formula & case & theory & Hf off-centering distance d_off [angstrom] \\
\hline
β-silicon nitride & hafnium substitutional on silicon (Hf_Si), defect charge of -2 & r2SCAN meta-GGA & 0.33 \\